Computed values

## Al2O3 on As-terminated In0.5Ga0.5As(001), As atom (bonded to 1 Ga at 2.45 Å, 1 Al at 2.58 Å and 1 In at 2.67 Å; 1.7 Å from the defect's centre; 0.8 Å into the In0.5Ga0.5As from the interface) at an As dangling bond (backed by one Al, one Ga and one In) with added F (charge -2; 0.1 Å into the In0.5Ga0.5As from the interface) in a stack
PBEsol ΔSCF on HSE06 geometries results
remark: atoms' shifts narrowly missed their lab check; one small model of the interface; the alloy is an ordered stand-in; the passivant doesn't stay bonded at the defect; the defect has rebonded away from its first site
As 3d core-level shift relative to the mean binding energy inside defect-free In0.5Ga0.5As: -0.78 eV
As 3d ΔBE (initial-state part, ref. mean BE inside In0.5Ga0.5As without the defect): -0.81 eV
contribution of final-state effects to the arsenic 3d XPS peak shift from the mean position inside the In0.5Ga0.5As without the defect: 0.03 eV